Computed values

Crystal; Case; Method; Remark; Result
F_O in a-InGaZnO4; where the host O had bonds of 1.89, 2.07, 2.13 and 2.15 Å to Ga, Zn, In and Zn, respectively; DD-PBE0; "a learned potential made the glass; not checked against measurements; one site in one model"; "O vacancy filling energy relative to ½F2 (q = 0 empty, q = +1 filled, EF at the CBM, negative if exothermic) -3.97 eV; O vacancy filling energy relative to ½F2 (q = +2 empty, q = +1 filled, EF at the CBM, negative if exothermic) -4.36 eV"
one F atom replacing one O atom in amorphous In-Ga-Zn oxide (In:Ga:Zn atomic ratio 1:2:1); where the host O had bonds of 1.99, 2.16, 2.18 and 2.23 Å to Zn, In, Ga and In, respectively; HSE06 (relaxed in HSE06); "a learned potential made the glass; not checked against measurements; one site in one model"; "O vacancy filling energy relative to ½F2 (q = 0 empty, q = +1 filled, EF at the CBM, negative if exothermic) -4.55 eV; O vacancy filling energy relative to ½F2 (q = +2 empty, q = +1 filled, EF at the CBM, negative if exothermic) -5.40 eV"
Cl on O's site in amorphous In-Ga oxide (In:Ga = 1:2); at an O site originally bonded to Ga at 1.84 Å, Ga at 1.88 Å, In at 2.17 Å; HISS; "a learned potential made the glass; not checked against measurements; one site in one model"; "O vacancy filling energy relative to ½Cl2 (q = 0 empty, q = +1 filled, EF at the CBM, negative if exothermic) -2.07 eV; O vacancy filling energy relative to ½Cl2 (q = +2 empty, q = +1 filled, EF at the CBM, negative if exothermic) -1.18 eV"
N-for-O substitution in amorphous Ga-Zn oxide with 1 Ga to every 1 Zn; on a host O site, original nearest neighbours Ga (1.83 Å), Ga (1.88 Å) and Zn (1.99 Å); HSE06 (relaxed in HSE06); "a learned potential made the glass; not checked against measurements, and a related check on crystals missed; one site in one model"; "O vacancy filling energy relative to ½N2 (q = 0 empty, q = -1 filled, EF at the CBM, negative if exothermic) -1.09 eV; O vacancy filling energy relative to ½N2 (q = +2 empty, q = -1 filled, EF at the CBM, negative if exothermic) -2.51 eV"
F on O's site in amorphous In-Ga-Zn oxide (In:Ga:Zn = 2:1:2); at an O site originally bonded to Zn at 1.88 Å, Ga at 2.07 Å, In at 2.16 Å, In at 2.34 Å; HSE06 (relaxed in HSE06); "a learned potential made the glass; not checked against measurements; one site in one model"; "O vacancy filling energy relative to ½F2 (q = 0 empty, q = +1 filled, EF at the CBM, negative if exothermic) -4.68 eV; O vacancy filling energy relative to ½F2 (q = +2 empty, q = +1 filled, EF at the CBM, negative if exothermic) -4.08 eV"
one N atom replacing one O atom in amorphous In-Ga-Zn oxide (In:Ga:Zn atomic ratio 1:1:2); O site with Zn–O bonds of 1.98 and 2.13 Å and In–O bonds of 2.11 and 2.21 Å before substitution; hybrid DFT (HSE06); "a learned potential made the glass; not checked against measurements, and a related check on crystals missed; one site in one model"; "O vacancy filling energy relative to ½N2 (q = 0 empty, q = -1 filled, EF at the CBM, negative if exothermic) 0.19 eV; O vacancy filling energy relative to ½N2 (q = +2 empty, q = -1 filled, EF at the CBM, negative if exothermic) -0.57 eV"
F-for-O substitution in amorphous In-Ga oxide with 1 In to every 5 Ga; O site, first coordination shell in the undefected structure: 3 Ga at 1.85, 1.85, 1.89 Å; hybrid DFT (HSE06); "a learned potential made the glass; not checked against measurements; one site in one model"; "O vacancy filling energy relative to ½F2 (q = 0 empty, q = +1 filled, EF at the CBM, negative if exothermic) -4.03 eV; O vacancy filling energy relative to ½F2 (q = +2 empty, q = +1 filled, EF at the CBM, negative if exothermic) -4.76 eV"
one N atom replacing one O atom in amorphous In-Ga-Zn oxide (In:Ga:Zn atomic ratio 1:4:1); on a host O site, original nearest neighbours Ga (1.83 Å), Ga (1.87 Å) and In (2.25 Å); HISS; "a learned potential made the glass; not checked against measurements, and a related check on crystals missed; one site in one model"; "O vacancy filling energy relative to ½N2 (q = 0 empty, q = -1 filled, EF at the CBM, negative if exothermic) -0.96 eV; O vacancy filling energy relative to ½N2 (q = +2 empty, q = -1 filled, EF at the CBM, negative if exothermic) -2.57 eV"
F on O's site in amorphous Ga2O3; at an O site originally bonded to Ga at 1.83 Å, Ga at 1.91 Å, Ga at 1.92 Å; hybrid DFT (HSE06); "a learned potential made the glass; not checked against measurements; one site in one model"; "O vacancy filling energy relative to ½F2 (q = 0 empty, q = +1 filled, EF at the CBM, negative if exothermic) -3.39 eV; O vacancy filling energy relative to ½F2 (q = +2 empty, q = +1 filled, EF at the CBM, negative if exothermic) -4.75 eV"
N-for-O substitution in amorphous In-Zn oxide with 1 In to every 3 Zn; averaged over sites; DD-PBE0; "a learned potential made the glass; not checked against measurements, and a related check on crystals missed; the sites that gave a value needn't be typical"; "O vacancy filling energy relative to ½N2 (q = 0 empty, q = -1 filled, EF at the CBM, negative if exothermic) 0.26 eV; O vacancy filling energy relative to ½N2 (q = +2 empty, q = -1 filled, EF at the CBM, negative if exothermic) 0.04 eV"
one N atom replacing one O atom in amorphous In-Ga-Zn oxide (In:Ga:Zn atomic ratio 3:1:1); averaged over sites; HSE06 (relaxed in HSE06); "a learned potential made the glass; not checked against measurements, and a related check on crystals missed"; O vacancy filling energy relative to ½N2 (q = 0 empty, q = -1 filled, EF at the CBM, negative if exothermic) 0.78 eV
F on O's site in amorphous In-Ga-Zn oxide (In:Ga:Zn = 10:1:1); at an O site originally bonded to In at 2.01 Å, In at 2.12 Å, In at 2.14 Å; HSE06 (relaxed in HSE06); "a learned potential made the glass; not checked against measurements; one site in one model"; "O vacancy filling energy relative to ½F2 (q = 0 empty, q = +1 filled, EF at the CBM, negative if exothermic) -3.98 eV; O vacancy filling energy relative to ½F2 (q = +2 empty, q = +1 filled, EF at the CBM, negative if exothermic) -4.34 eV"
N on O's site in amorphous Ga-Zn oxide (Ga:Zn = 2:1); at an O site originally bonded to Ga at 1.84 Å, Ga at 1.88 Å, Zn at 1.96 Å; HSE06 (relaxed in HSE06); "a learned potential made the glass; not checked against measurements, and a related check on crystals missed; one site in one model"; "O vacancy filling energy relative to ½N2 (q = 0 empty, q = -1 filled, EF at the CBM, negative if exothermic) -0.75 eV; O vacancy filling energy relative to ½N2 (q = +2 empty, q = -1 filled, EF at the CBM, negative if exothermic) -2.00 eV"
N-for-O substitution in amorphous In-Ga oxide with 2 In to every 1 Ga; on a host O site, original nearest neighbours Ga (1.92 Å), Ga (1.94 Å) and In (2.06 Å); HSE06 (relaxed in HSE06); "a learned potential made the glass; not checked against measurements, and a related check on crystals missed; one site in one model; the glass itself moved as HSE06 relaxed it"; "O vacancy filling energy relative to ½N2 (q = 0 empty, q = -1 filled, EF at the CBM, negative if exothermic) 1.26 eV; O vacancy filling energy relative to ½N2 (q = +2 empty, q = -1 filled, EF at the CBM, negative if exothermic) 2.15 eV"
F on O's site in amorphous In-Ga-Zn oxide (In:Ga:Zn = 2:1:3); at an O site originally bonded to Zn at 1.85 Å, Zn at 2.10 Å, In at 2.15 Å; DFT (r2SCAN); "a learned potential made the glass; not checked against measurements; one site in one model"; "O vacancy filling energy relative to ½F2 (q = 0 empty, q = +1 filled, EF at the CBM, negative if exothermic) -4.82 eV; O vacancy filling energy relative to ½F2 (q = +2 empty, q = +1 filled, EF at the CBM, negative if exothermic) -4.34 eV"
one F atom replacing one O atom in amorphous In-Ga-Zn oxide (In:Ga:Zn atomic ratio 3:2:1); at an O site originally bonded to Ga at 1.88 Å, Zn at 2.15 Å, In at 2.17 Å, Ga at 2.25 Å; DD-PBE0; "a learned potential made the glass; not checked against measurements; one site in one model"; "O vacancy filling energy relative to ½F2 (q = 0 empty, q = +1 filled, EF at the CBM, negative if exothermic) -3.64 eV; O vacancy filling energy relative to ½F2 (q = +2 empty, q = +1 filled, EF at the CBM, negative if exothermic) -4.78 eV"
N on O's site in amorphous In-Zn oxide (In:Zn = 1:5); at an O site originally bonded to Zn at 1.95 Å, Zn at 1.96 Å, Zn at 1.96 Å, Zn at 2.01 Å; DD-PBE0; "a learned potential made the glass; not checked against measurements, and a related check on crystals missed; one site in one model"; "O vacancy filling energy relative to ½N2 (q = 0 empty, q = -1 filled, EF at the CBM, negative if exothermic) 0.06 eV; O vacancy filling energy relative to ½N2 (q = +2 empty, q = -1 filled, EF at the CBM, negative if exothermic) 0.14 eV"
F-for-O substitution in amorphous Ga-Zn oxide with 1 Ga to every 2 Zn; oxygen site, original nearest neighbors: Ga 1.85 Å, Zn 1.97 Å, Zn 2.02 Å, Zn 2.12 Å; DFT (r2SCAN); "a learned potential made the glass; not checked against measurements; one site in one model"; "O vacancy filling energy relative to ½F2 (q = 0 empty, q = +1 filled, EF at the CBM, negative if exothermic) -4.75 eV; O vacancy filling energy relative to ½F2 (q = +2 empty, q = +1 filled, EF at the CBM, negative if exothermic) -4.75 eV"